Q: What does r2SCAN+U give for Tl₃Fe₅O₁₀ (space group #146)?
A: The formation energy is -1.4 eV per atom.

Q: What does r²SCAN give for Mg₅Au₆Sn₉ (space group #160)?
A: The formation energy is -0.3 eV per atom.

Task: estimate the r²SCAN result for BaSr2V2O8 (space group R-3m).
Answer: formation energy -3.1 eV per atom

Q: What does r²SCAN give for RaGe₃ (space group #194)?
A: The formation energy is -0.3 eV per atom.

Task: estimate the r²SCAN result for SrHBr (space group #129).
Answer: formation energy -1.6 eV per atom

Q: What does r²SCAN give for ScAl3O6 (space group R32)?
A: The formation energy is -3.4 eV per atom.

Q: What does r2SCAN+U+rVV10 give for V₆O₅F₂ (space group #166)?
A: The formation energy is -2.3 eV per atom.

Task: estimate the r²SCAN result for rock-salt ErP.
Answer: formation energy -1.9 eV per atom

Q: What does r2SCAN+rVV10 give for PtGeTe (space group Pca21)?
A: The formation energy is -0.5 eV per atom.

Task: estimate the PBE result for ScFe₂Ge₂ (space group #57).
Answer: formation energy -0.5 eV per atom

Q: What does r2SCAN+rVV10 give for PbIF (space group #139)?
A: The formation energy is -1.7 eV per atom.

Task: estimate the r²SCAN result for Ti₅As₆ (space group #163).
Answer: formation energy -0.9 eV per atom